DFT results

Crystal & Symmetry & System & Method & Result & experiment \\
\hline
AlInN2 & P3m1 & - & PET-MAD-S 1.6 (machine-learned potential) & mean atomic volume 12.9 Å^3/atom & - \\
C54-TiSi2 & - & pressurized to 9 GPa & TPSS & calculated band gap E_g 0.00 eV & TiSi2 (face-centred orthorhombic, Fddd) at ambient pressure: band gap = 0 eV (a metal, no gap) \\
Ba2CuTe3 & P-6 & - & DFT-PBE & density 4.027 g/cm^3; average nearest-neighbor distance 2.825 Å; lattice constant a 8.069 Å; cell length c 5.274 Å; average first-shell bond length around the Te site 2.518 Å & - \\
VMoS2Se2 & - & 2D slab & DFT-PBEsol & average nearest-neighbor distance 2.390 Å; thickness d from the bottommost to the topmost atom 3.204 Å; lattice constant a 3.187 Å; unit-cell edge length b 5.524 Å; ⟨d_NN⟩ (Mo site, 6-fold coordination) 2.459 Å & - \\